Calculated properties

Compound & Space group & Theory & Result \\
\hline
CdZn2STe2 & No. 8 & PBEsol & theoretical band gap 0.68 eV \\
PdNi & No. 166 & LDA & density of states within about 0.2 eV of the Fermi level 1.637 states/eV per atom; mean Fermi velocity 2.905 10⁵ m/s; spin polarisation near the Fermi level -70.79 %; largest spin moment on one atom 0.759 μB \\